Simulation summary

MgCdSSe (Cm), neutral Mg vacancy (next to 1 S and 3 Se), supercell size: 36 atoms by LAK -> cell spin magnetic moment 2 Bohr magnetons, largest local magnetic moment (spin contribution) 0.328 Bohr magnetons